First-principles data

Mo(110)-(2×1) with 0.5 ML of O in threefold hollow sites, surface Mo atom (bonded to 2 O and 10 Mo, and to O of the adsorbate; 1.1 Å below the adsorbate-free surface's top heavy atom) beside intact adsorbed HCOOH, surface coverage 0.89 nm⁻² by r2SCAN+rVV10 (remark: at best metastable, as a reacted form is lower) → minimum bond distance r_min(Mo–O) 2.04 Å, maximum bond distance r_max(Mo–O) 2.07 Å, d_min(Mo–Mo) 2.61 Å, longest Mo–Mo bond length 3.20 Å, Mo–O(ads) bond length 2.36 Å